DFT results

Experimentally, CdF2 (Fm-3m) has a zone-centre LO phonon of 384 cm⁻¹ (fluorite, single crystal, 295 K). DFT (r2SCAN) gives fluorite CdF2 (Fm-3m) a highest phonon at Γ with LO-TO splitting of 388 cm⁻¹ and a LO phonon at Γ of 388 cm⁻¹. HSEsol gives rock-salt TiN (Fm-3m) (remark: the same as without the splitting, since it is a metal in HSEsol) a highest phonon at Γ with LO-TO splitting of 568 cm⁻¹. In the lab, MgS (Fm-3m) shows a zone-centre LO phonon of 430 cm⁻¹ (NaCl type). PBE+D3 gives rock salt magnesium sulfide (No. 225) a highest phonon at Γ with LO-TO splitting of 407 cm⁻¹ and a LO phonon at Γ of 407 cm⁻¹. r²SCAN, harmonic gives YBCO (Ba2YCu3O7) (remark: the same as without the splitting, since it is a metal in r²SCAN) a highest phonon at Γ with LO-TO splitting of 576 cm⁻¹. In the lab, EuF2 (Fm-3m) shows a zone-centre LO phonon of 347 cm⁻¹ (fluorite, 298 K). vdW-DF-cx predicts that fluorite europium(II) fluoride (remark: the same as without the splitting, since it is a metal in vdW-DF-cx) has a highest phonon at Γ with LO-TO splitting of 281 cm⁻¹. PBE0 gives strontium bismuth niobate (SrBi2Nb2O9) (No. 36) a highest phonon at Γ with LO-TO splitting of 906 cm⁻¹. Experiment gives YbTe (Fm-3m) a zone-centre LO phonon of 145 cm⁻¹ (IR). optB88-vdW predicts that ytterbium telluride (YbTe) (No. 225) (remark: the same as without the splitting, since it is a metal in optB88-vdW) has a highest phonon at Γ with LO-TO splitting of 115 cm⁻¹. DFT-LDA predicts that gadolinium orthoferrite (GdFeO3) (No. 62) (remark: the same as without the splitting, since it is a metal in LDA) has a highest phonon at Γ with LO-TO splitting of 630 cm⁻¹. PBE+D3 gives delafossite LaCuO2 (No. 166) a highest phonon at Γ with LO-TO splitting of 682 cm⁻¹. DFT (PBEsol) predicts that delafossite cuprous chromite has a highest phonon at Γ with LO-TO splitting of 728 cm⁻¹. r²SCAN0 gives 2H-SnS2 (P-3m1) a highest phonon at Γ with LO-TO splitting of 374 cm⁻¹. vdW-DF3-opt2 gives Ti3GeC2 (P63/mmc) (remark: the same as without the splitting, since it is a metal in vdW-DF3-opt2) a highest phonon at Γ with LO-TO splitting of 669 cm⁻¹. B3LYP gives wittichenite (BiCu3S3) a highest phonon at Γ with LO-TO splitting of 328 cm⁻¹. DFT (r2SCAN) gives delafossite copper indium oxide (No. 166) a highest phonon at Γ with LO-TO splitting of 722 cm⁻¹. r²SCAN+rVV10 predicts that antimony selenoiodide (SbSeI) (No. 62) has a highest phonon at Γ with LO-TO splitting of 223 cm⁻¹. BLYP predicts that orthorhombic Sb2Se3 (Pnma) (remark: it relaxed far from the starting structure) has a highest phonon at Γ with LO-TO splitting of 220 cm⁻¹. Measurements on Sn (Fd-3m) find a zone-centre LO phonon of 6 THz (α (diamond type)). vdW-DF3-opt2 gives α-Sn (Fd-3m) (remark: the same as without the splitting, since it has no polar mode) a highest phonon at Γ with LO-TO splitting of 176 cm⁻¹. DFT (PBE) predicts that Ruddlesden-Popper Sr2TiO4 (I4/mmm) has a highest phonon at Γ with LO-TO splitting of 688 cm⁻¹. r²SCAN, harmonic gives corundum-type Mg4Ta2O9 a highest phonon at Γ with LO-TO splitting of 818 cm⁻¹. Experiment gives CdS (P63mc) a zone-centre LO phonon of 302 cm⁻¹ (hexagonal, 298 K). hybrid DFT (HSE06) gives wurtzite cadmium sulfide a highest phonon at Γ with LO-TO splitting of 297 cm⁻¹. Experiment gives BaO (Fm-3m) a zone-centre LO phonon of 440 cm⁻¹. hybrid DFT (HSE06) predicts that rock-salt BaO (Fm-3m) has a highest phonon at Γ with LO-TO splitting of 409 cm⁻¹ and a LO phonon at Γ of 409 cm⁻¹. Experimentally, AlN (F-43m) has a zone-centre LO phonon of 902 cm⁻¹ (zincblende). revPBE+D3 predicts that AlN (F-43m) has a highest phonon at Γ with LO-TO splitting of 899 cm⁻¹ and a LO phonon at Γ of 899 cm⁻¹. As measured, AlP (F-43m) has a zone-centre LO phonon of 62.1 meV (zincblende). PBE0 gives cubic aluminum phosphide a highest phonon at Γ with LO-TO splitting of 507 cm⁻¹ and a LO phonon at Γ of 507 cm⁻¹. When RbF (Fm-3m) is measured, the zone-centre LO phonon is 286 cm⁻¹ (infrared reflectivity oscillator fit). r²SCAN0 gives rock salt rubidium fluoride a highest phonon at Γ with LO-TO splitting of 278 cm⁻¹ and a LO phonon at Γ of 278 cm⁻¹. Measurements on BeO (P63mc) find a zone-centre LO phonon of 1085 cm⁻¹ (wurtzite, single crystal, A1). PBEsol, harmonic, on the crystal relaxed again in that gives wurtzite beryllium oxide (No. 186) a highest phonon at Γ with LO-TO splitting of 1083 cm⁻¹. In experiments on CeO2 (Fm-3m), the zone-centre LO phonon is 597 cm⁻¹ (fluorite). DFT (r2SCAN) gives ceria (CeO2) (Fm-3m) a highest phonon at Γ with LO-TO splitting of 541 cm⁻¹ and a LO phonon at Γ of 541 cm⁻¹. In the lab, BaSe (Fm-3m) shows a zone-centre LO phonon of 156 cm⁻¹. r²SCAN0 predicts that rock salt barium selenide (No. 225) has a highest phonon at Γ with LO-TO splitting of 176 cm⁻¹ and a LO phonon at Γ of 176 cm⁻¹. r²SCAN+D3 gives orthorhombic yttrium orthoferrite (No. 62) (remark: with HSE06's ε∞) a highest phonon at Γ with LO-TO splitting of 696 cm⁻¹. PBE0 predicts that lithium hexafluorozirconate (Li2ZrF6) (No. 162) has a highest phonon at Γ with LO-TO splitting of 628 cm⁻¹. r²SCAN+rVV10 predicts that Li3NiCoMnO6 (No. 5) (remark: with HSE06's ε∞) has a highest phonon at Γ with LO-TO splitting of 710 cm⁻¹. HSE06+D3 predicts that wolframite-type MgWO4 (P2/c) has a highest phonon at Γ with LO-TO splitting of 959 cm⁻¹. r²SCAN+U, harmonic gives lithium nickel phosphate (LiNiPO4) (No. 62) (remark: with Born charges and ε∞ in PBEsol+U) a highest phonon at Γ with LO-TO splitting of 1172 cm⁻¹.